DFT results

r2SCAN+rVV10 gives RuCp2 adsorbed on Ru(0001), with a full layer of H in fcc hollows (adsorbed without dissociation, 0.99/nm²) a total Bader charge summed over the adsorbate atoms, net of nuclear charge of 0.06 e and a ΔΦ$_{ads}$ of -0.55 eV.

r2SCAN+rVV10 predicts that HexSH adsorbed on Si(100)-(2×1), with one Cl on each dimer atom (coverage 0.85 per nm², intact) has a total Bader charge summed over the adsorbate atoms, net of nuclear charge of 0.00 e and a vacuum energy level shift on adsorption of -0.21 eV.

r2SCAN+rVV10 predicts that adsorbed atomic sulfur on the pristine α-Al$_2$O$_3$(0001) surface (0.73 adsorbates per nm²) has a total Bader charge summed over the adsorbate atoms, net of nuclear charge of -0.31 e, a vacuum energy level shift on adsorption of 0.13 eV and a modulus of the adsorbate's Hirshfeld-projected spin magnetic moment of 0.00 μ_B.

rev-vdW-DF2 gives TiNBr3 adsorbed on N/Ti-terminated TiN(100) a q$_{Bader}$(ads) of -1.24 e, a ΔWF on adsorption, 1.07 nm² per adsorbate of 1.57 eV and an upper end of the adsorbate's harmonic vibrational spectrum of 773 1/cm.

rev-vdW-DF2 gives CH$_2$C(O)CC(CH)O on the (110) surface of molybdenum a q$_{Bader}$(ads) of -2.65 e, a ΔWF on adsorption, 1.12 nm² per adsorbate of -0.27 eV and an upper end of the adsorbate's harmonic vibrational spectrum of 3074 1/cm.

r2SCAN+rVV10 predicts that CF2 adsorbed on fluorinated rutile SnO2(110), with 4.7 terminal F and 4.7 bridging F per nm² (coverage 0.78 per nm², intact) (remark: at best metastable, as a reacted form is lower in r2SCAN+rVV10; a bond of the surface opens) has a total Bader charge summed over the adsorbate atoms, net of nuclear charge of 0.20 e and a vacuum energy level shift on adsorption of -0.21 eV.

r2SCAN+rVV10 predicts that ZrCl$_4$ adsorbate on non-crystalline SiO$_2$ with an areal density of 4.1 OH groups per nm² (adsorbed without dissociation, 0.69/nm²) (remark: distant slab atoms move, so it may depend on the cell's size; one small patch, and a learned potential made the glass; the surface is metastable, as it has a lower form) has a total Bader charge summed over the adsorbate atoms, net of nuclear charge of -0.04 e and a vacuum energy level shift on adsorption of 0.74 eV.

rev-vdW-DF2 predicts that CHC adsorbed on Rh(111) with a precoverage of 6.0 CO nm⁻² (1.01 nm² of surface per periodic cell) has a q$_{Bader}$(ads) of -0.41 e, a work-function difference between the surface with and without the adsorbate of -0.36 eV and an upper end of the adsorbate's harmonic vibrational spectrum of 3064 1/cm.

r2SCAN+rVV10 gives Sn(iPr)(NMe2)3 adsorbed on bare Cu(111) (adsorbed without dissociation, 0.67/nm²) (remark: partly dissociated, with a bond stretched by over 18%; at best metastable, as a reacted form is lower in r2SCAN+rVV10) a total Bader charge summed over the adsorbate atoms, net of nuclear charge of -0.38 e and a ΔΦ$_{ads}$ of -0.84 eV.

rev-vdW-DF2 gives atomic B adsorbate/Ir(111) system a q$_{Bader}$(ads) of 0.39 e, a ΔWF on adsorption, 1.03 nm² per adsorbate of -0.02 eV and an upper end of the adsorbate's harmonic vibrational spectrum of 603 1/cm.

r2SCAN+rVV10 predicts that SiMe2(NMe2)2 adsorbed on β-Si3N4(0001) with 6.0 NH2 and 6.0 NH per nm² (adsorbed without dissociation, 0.67/nm²) has a total Bader charge summed over the adsorbate atoms, net of nuclear charge of 0.01 e and a vacuum energy level shift on adsorption of -0.07 eV.

rev-vdW-DF2 predicts that CH3CH2CH adsorbed on Si-terminated ZrSi2(021) (axes c < a < b) has a q$_{Bader}$(ads) of -1.05 e, a ΔWF on adsorption, 0.92 nm² per adsorbate of -0.25 eV and an upper end of the adsorbate's harmonic vibrational spectrum of 3001 1/cm.

r2SCAN+rVV10 predicts that H2 adsorbed on θ-TaN(0001), with a full layer of NH in the places of the next N (coverage 1.12 per nm², intact) (remark: an idealized termination) has a total Bader charge summed over the adsorbate atoms, net of nuclear charge of 0.00 e and a ΔΦ$_{ads}$ of 0.01 eV.

rev-vdW-DF2 gives SiI adsorbed on Si-terminated Mo5Si3(110) a q$_{Bader}$(ads) of -0.10 e, a ΔWF on adsorption, 1.01 nm² per adsorbate of -0.07 eV and an upper end of the adsorbate's harmonic vibrational spectrum of 468 1/cm.

rev-vdW-DF2 predicts that H$_2$ adsorbed on the Cl-precovered (8.5 nm⁻²), Al/Ni-terminated NiAl(110) surface (0.94 nm² of surface per periodic cell) has a q$_{Bader}$(ads) of 0.00 e, a work-function difference between the surface with and without the adsorbate of -0.01 eV and an upper end of the adsorbate's harmonic vibrational spectrum of 4288 1/cm.

rev-vdW-DF2 predicts that CHCHCHCCH(ads) on hex. MoSi$_2$(10-11) (Si-term.) has a q$_{Bader}$(ads) of -2.98 e, a ΔWF on adsorption, 1.07 nm² per adsorbate of -0.71 eV and an upper end of the adsorbate's harmonic vibrational spectrum of 3054 1/cm.

r2SCAN+rVV10 gives CF$_3$ adsorbate on a clean CoSi$_2$(111) substrate ending in a Si/Co/Si trilayer (adsorbed without dissociation, 0.91/nm²) (remark: at best metastable, as a reacted form is lower in r2SCAN+rVV10) a total Bader charge summed over the adsorbate atoms, net of nuclear charge of -0.74 e, a ΔΦ$_{ads}$ of 0.28 eV and a modulus of the adsorbate's Hirshfeld-projected spin magnetic moment of 0.00 μ_B.

r2SCAN+rVV10 predicts that trisilylamine adsorbed on chlorinated monoclinic HfO2(-111), with 2.3 terminal Cl and 6.9 bridging Cl per nm² (adsorbed without dissociation, 0.76/nm²) has a total Bader charge summed over the adsorbate atoms, net of nuclear charge of 0.01 e and a vacuum energy level shift on adsorption of -0.01 eV.

rev-vdW-DF2 predicts that SiHCl$_2$ on Si-terminated C54 TiSi$_2$(111) with 8.8 preadsorbed Br atoms per nm² (1.36 nm² of surface per periodic cell) (remark: the surface itself rearranges; the layer rearranges into a higher form than its reference, and a lower one may exist; an adsorbed state may be short-lived; the layer has a lower arrangement that the search missed; the search may have missed a lower arrangement of the layer; may include a further rebuilding of the surface; the layer is metastable) has a q$_{Bader}$(ads) of 0.12 e, a work-function difference between the surface with and without the adsorbate of -0.01 eV and an upper end of the adsorbate's harmonic vibrational spectrum of 2184 1/cm.

rev-vdW-DF2 gives CH$_3$CH(C)NC(CH$_3$)N on the (0001) surface of cobalt a q$_{Bader}$(ads) of -1.05 e, a ΔWF on adsorption, 0.85 nm² per adsorbate of -0.37 eV and an upper end of the adsorbate's harmonic vibrational spectrum of 3059 1/cm.

rev-vdW-DF2 predicts that CN adsorbed on the Al/Co-terminated CoAl(110) surface has a q$_{Bader}$(ads) of -1.13 e, a ΔWF on adsorption, 0.91 nm² per adsorbate of 0.22 eV and an upper end of the adsorbate's harmonic vibrational spectrum of 1669 1/cm.